{"compound": "the reaction RuO(dmbd)* → Ru(dmbd)* + O* on Ru(10-11)", "system": "dmbd: 2,3-dimethylbutadiene", "method": "RPBE//rev-vdW-DF2", "remark": "this method puts whole depositions too far uphill", "energy change of the surface reaction, each species adsorbed on its own [eV]": -0.34}